Simulation summary

Within r²SCAN+rVV10, orthorhombic La3ZrAs4 (space group Cmmm, no. 65) is found to have a Re ε_r at 633 nm wavelength of 10 and an ε_2 at 633 nm of 10.
GdRhIn (space group P-62m) was studied in r2SCAN meta-GGA, where its Re ε_r at 633 nm wavelength equals 2.0 and its ε_2 at 633 nm equals 18.
Within r2SCAN meta-GGA, monoclinic BaPt2AlSn (space group P21/m, no. 11) is found to have a Re ε_r at 633 nm wavelength of -6.0 and an ε_2 at 633 nm of 14.
Within r2SCAN meta-GGA, orthorhombic Sr2AuO3 (space group Immm, no. 71) is found to have a Re ε_r at 633 nm wavelength of 2.6 and an ε_2 at 633 nm of 0.27.